At the r²SCAN+U level, the (10-1) surface of Fe2O5Rb4 [#15] (Rb termination above a half-occupied layer of O and Rb2Fe2O3) shows an outward relaxation of surface Rb atoms relative to the slab center of 0.07 angstrom.